Computed values

Q: What does PBEsol give for a neutral Mn interstitial (Mnᵢ) in Ba₂PoMnO₆ in Fm-3m (relative to the pure elements, supercell of 40 atoms) (remark: not the ground state)?
A: The formation energy is 3.10 eV.

Q: What does LDA give for a neutral S vacancy (2-fold site) in Tl2Sn2S3 in C2/c (28-atom cell, from the pure elements) (remark: doubtful: it includes the strain energy of another functional's geometry)?
A: The formation energy is 2.26 eV.

Task: estimate the PET-OMat-S (machine-learned potential) result for a neutral Ge antisite on the Mn site (Ge_Mn) in Mn₂Ga₂Ge in P-3m1 (relative to the pure elements, supercell of 30 atoms).
Answer: formation energy 0.84 eV

Q: What does PBEsol give for a neutral Se antisite on the Te site (Se_Te) (site 1 of 3) in Cd₅ZnSe₃Te₃ in P3m1 (relative to the pure elements, supercell of 36 atoms)?
A: The formation energy is -0.47 eV.

Task: estimate the PBEsol result for a neutral vacancy on the Sb sublattice (V_Sb) in CsKAgSb in P2₁/m (relative to the pure elements, supercell of 32 atoms) (remark: doubtful).
Answer: formation energy 2.72 eV

Task: estimate the PBEsol result for a neutral Ba vacancy in Ba2SrHf2O7 in I4/mmm (24-atom cell, from the pure elements).
Answer: formation energy 8.47 eV

Q: What does PBEsol give for a neutral Ar interstitial in CsSrN9 in C2/c (44-atom cell, from the pure elements)?
A: The formation energy is 1.23 eV.

Task: estimate the PBEsol result for a neutral vacancy on the Sr sublattice (V_Sr) in Sr₂PtAuN in P4/mmm (relative to the pure elements, supercell of 30 atoms).
Answer: formation energy 2.71 eV